Simulation summary

We ran PET-MAD-S 1.6 (machine-learned potential) on MgScTi [P3m1] and found that its cell volume per atom is 21 Å³/atom.